Simulation summary

Co(0001) (clean surface), ordered monolayer of the alcohol C4H10O (R-OH → RO* + ½ H2, R = butyl), coverage 3.81 molecules nm⁻², 1 per surface cell
functional: optB88-vdW on rev-vdW-DF2 geometries
remark: not checked against measurements; uncertain by about 0.2 μB
change in spin moment of the ferromagnetic slab upon adsorption: 0.1 μB per molecule